DFT-r2SCAN gives Ta3Nb2W5 in P2/m a D(E) averaged from about 0.4 eV below to about 0.4 eV above E_F of 0.765 states/eV per atom.

HISS gives Ga substituting for Cu in L10 AuCu in P4/mmm (1 in 16) (remark: doubtful: it relaxed to a cell whose proportions differ from the given one's by over 8%) a D(E) averaged from about 0.4 eV below to about 0.4 eV above E_F of 0.224 states/eV per atom.

DFT-HSE06 gives V_{La}[0] (next to 5 Cl and 1 In) in InLa4Cl5 in #12 (30-atom cell) a D(E) averaged from about 0.4 eV below to about 0.4 eV above E_F of 0.366 states/eV per atom.

WC gives Ta_{Mo}[0] in MoTa2Si2C5 in #156 (40-atom cell) a D(E) averaged from about 0.4 eV below to about 0.4 eV above E_F of 0.411 states/eV per atom.

DFT-r2SCAN predicts that V_{Al}[0] (site 1 of 9) in Al9CuNiPt4 in #8 (45-atom cell) has a D(E) averaged from about 0.4 eV below to about 0.4 eV above E_F of 0.430 states/eV per atom.

DFT-HSE06 gives Au_{Pd} (site 2 of 2) in Sn2Ag3NiPd2 in #6 (1 in 8) a D(E) averaged from about 0.4 eV below to about 0.4 eV above E_F of 0.331 states/eV per atom.

DFT-HSE06 gives CoFe2Ge in #216 (remark: doubtful: the run may have ended in a false, metastable or unconverged electronic or spin state) a D(E) averaged from about 0.4 eV below to about 0.4 eV above E_F of 0.588 states/eV per atom, a spin polarisation of the electronic states near the Fermi level of -60.93 % and a largest atomic spin magnetic moment of 3.085 μB.

OFR2 predicts that V_{Mo}[0] in MoNbTa4C3 in #156 (36-atom cell) has a D(E) averaged from about 0.4 eV below to about 0.4 eV above E_F of 0.388 states/eV per atom.